Computed values

Within Boltzmann equation in the hybrid HSE06+D3, C$_{3}$InTe (R$\bar{3}$m) (temperature: 300) (remark: without scattering by electrons) is found to have a direction-averaged lattice thermal conductivity κ$_{lat}$ at 300 K from the HSE06 phonon BTE of 110.25 W/(m·K), a LTC in the most thermally resistive direction at 300 K from the phonon Boltzmann equation at the HSE06 level of 1.24 W/(m·K) and a ratio of κ$_{L}$ along the most conductive direction to that along the least conductive at 300 K (Boltzmann transport, HSE06) of 133.35.
Within Boltzmann equation in the hybrid HSE06, GaO$_{6}$Si$_{2}$Tl (P1) (temperature: 300) is found to have a direction-averaged lattice thermal conductivity κ$_{lat}$ at 300 K from the HSE06 phonon BTE of 1.20 W/(m·K), a LTC in the most thermally resistive direction at 300 K from the phonon Boltzmann equation at the HSE06 level of 0.83 W/(m·K), a ratio of κ$_{L}$ along the most conductive direction to that along the least conductive at 300 K (Boltzmann transport, HSE06) of 1.96, a mean relative phonon linewidth at 300 K (HSE06) of 5.1 % and a proportion of lattice thermal conductivity due to interband phonon tunnelling at 300 K (Boltzmann transport, HSE06) of 41.46 %.